First-principles data

Within DFT (r2SCAN), PtTe [Cmcm, no. 63] is found to have a reflectance (450 nm) of 52 %, a reflectance (550 nm) of 52 %, a reflectance (633 nm) of 58 % and a reflectance (650 nm) of 59 %.
Within DFT (r2SCAN), TiVMo2 [P4/mmm, no. 123] is found to have a reflectance (450 nm) of 56 %, a reflectance (550 nm) of 58 %, a reflectance (633 nm) of 58 % and a reflectance (650 nm) of 58 %.
NdTe3 [Cmcm] was studied in r2SCAN+rVV10, where its reflectance (450 nm) equals 32 %, its reflectance (550 nm) equals 39 %, its reflectance (633 nm) equals 63 % and its reflectance (650 nm) equals 64 %.
Within DFT (r2SCAN), La8CoIr2 [C2/m] is found to have a reflectance (450 nm) of 49 %, a reflectance (550 nm) of 58 %, a reflectance (633 nm) of 62 % and a reflectance (650 nm) of 62 %.